crystal; space group; system; method; remark; result; measured
NiPt6Mn2; Fmmm; -; PET-OMat-S (machine-learned potential); not the ground state; "VRH shear modulus G 69.02 GPa; Hill-averaged Young's modulus 181.1 GPa; ν_H 0.312; longitudinal sound speed in the polycrystalline material 3.862 km s⁻¹; polycrystalline shear wave velocity 2.019 km s⁻¹; elastic Debye temperature θ_D 275.2 K"; -
MoWS4; Pc; -; DFT (LDA); doubtful: it includes the strain energy of another functional's geometry; formation energy from the elements -1.07 eV/atom; -
GaAlLi2Te2Se2; P1; -; DFT-r2SCAN; -; formation energy from the elements -0.98 eV/atom; -
MgSr8Ba2(110); C2/m; film 18.2 angstroms in thickness; DFT-HSE06; doubtful: it includes the strain energy of another functional's geometry; surface energy σ 0.36 J/m²; -
Al6PtBa; P4/mmm; neutral Al_Pt, 32-atom simulation cell, with respect to the elemental phases; MACE-MPA-0 (machine-learned potential); -; E_form 2.97 eV; -
AuCs5Br4(110); I4/mmm; film 14.4 angstroms in thickness; DFT-PBEsol; -; ionization potential 4.78 eV; -
Sr2YSbO6; P21/c; (010) surface, 8.8 Å film; HISS+SOC; -; calculated energy band gap 4.60 eV; -
RbAu2PSe4; I222; (001) surface, 13.1 Å film; DFT (LDA); -; surface energy σ 0.23 J/m²; -
Sr4RuFe3O12; P4/mmm; neutral O vacancy (site 4 of 4), 40-atom cell, from the pure elements; DFT-PBEsol; doubtful: the cells may be in different spin or electronic states, so their differences needn't come from the stated change; E_form 2.31 eV; -
CoTi(100); Pnma; film 7.8 angstroms in thickness; DFT-HSE06; -; calculated energy band gap 0.00 eV; bulk CoTi (Pm-3m): band gap = 0 eV (a metal, no gap)
SnAuGd(10-10); P63mc; film 4.0 angstroms in thickness; r2SCAN+SOC; -; "electronic DOS in a window of about ±0.2 eV centered on the Fermi energy 0.721 states/eV per atom; largest local spin magnetic moment μ_spin 6.929 μB; maximum absolute local orbital moment 0.006 μB"; -
CdPtLu4; F-43m; neutral Cd_i, 24-atom supercell; SOGGA; -; "net spin magnetisation per cell 0.005 μB; largest local spin magnetic moment μ_spin 0.000 μB"; -
Ni8ScP2(001); C2/m; film 6.7 angstroms in thickness; vdW-DF-cx; -; work function φ 4.54 eV; -
ThNa2As2(10-11); P-3m1; film 17.2 angstroms in thickness; DFT-HSE06; -; calculated energy band gap 0.62 eV; -
Mn11Si5; Pm-3m; As_Si (site 1 of 3), site fraction 1/10; DFT-PBEsol; doubtful: the cells may be in different spin or electronic states, so their differences needn't come from the stated change; substitution energy E_sub 1.21 eV; -
Cu9Ag(100); C2/m; film 4.0 angstroms in thickness; DFT-HSE06; doubtful: it includes the strain energy of another functional's geometry; surface energy σ 1.51 J/m²; -